Simulation summary

compound	symmetry	system	method	remark	work function [eV]
RhAu3Cu4	C2/m, #12	(100) face, 8.0 Å film	HSE06	-	4.7
LaRhPdGa2	P4/nmm, #129	(100) face, 8.7 Å film	r²SCAN+SOC	-	3.8
Zr3Ga7	C2/m, #12	(100) face, 15.0 Å film	WC	-	3.7
Ru2CoCuAl4	-	thin (110)-oriented layer, about 8 Å thick, with Ir for the outermost Al	optPBE-vdW	-	5.4
GaBi2	I4/mmm, #139	(100) face, 9.3 Å film	HSE12s	-	4.2
Rh2Pd	P-3m1, #164	(0001) face, 6.6 Å film	TASK	-	4.7
NiCu2Al	I-4m2, #119	(100) face, 3.6 Å film	r²SCAN+rVV10	-	4.5
V3S2	-	sheet	r²SCAN+rVV10	-	4.4
Y3RhPd2In2Sn	Amm2, #38	(010) face, 19.7 Å film	HSE06	-	3.5
Pd2AgSn	Fm-3m, #225	(110) face, 6.8 Å film	rev-vdW-DF2	-	4.9
Sc3Co2Pd	P4/mmm, #123	(110) face, 4.4 Å film	HSE06	-	3.8
V2WRh	P4/mmm	(110) surface, 6.4 Å film	HSE06	-	4.6
MgAg8Sn2	C2/m, #12	(110) face, 11.8 Å film	r²SCAN+rVV10	-	4.3
Mn3Pt	Pm-3m, #221	(111) face, 8.3 Å film	r2SCAN	doubtful	4.7
Ga2TeS	-	neutral missing gallium atom (VGa) (next to 1 Ga and 3 S) in a sheet, 48-atom cell	PBEsol	doubtful	5.0
LaScNi2Si2	-	(11-20) film, about 8 Å thick (on the ordered crystal's own axes), with Y for the outermost La	PBEsol	-	4.1
La2AlSi	Amm2, #38	(010) face, 11.2 Å film	r2SCAN	-	3.1
MgPd3P	P21/m	(010) surface, 7.8 Å film	r2SCAN	-	4.5
SrGa2Al	Pnma, #62	(001) face, 17.2 Å film	r2SCAN	-	3.5
La8PtAu2	-	thin (110)-oriented layer, about 10 Å thick (on the ordered crystal's own axes), with Lu for the outermost La	HSE06	-	3.0
CrAl	Imma, #74	(110) face, 3.7 Å film	TASK	-	4.0
Sr8Ca	I4/mmm, #139	(001) face, 5.9 Å film	BLYP	-	0.6
HfTi2Al2	-	thin (100)-oriented layer, about 7 Å thick (on the ordered crystal's own axes), with In for the outermost Al	LDA	-	4.2
Ti4Ru	R-3m, #166	(10-10) face, 5.1 Å film	HSE06	-	3.4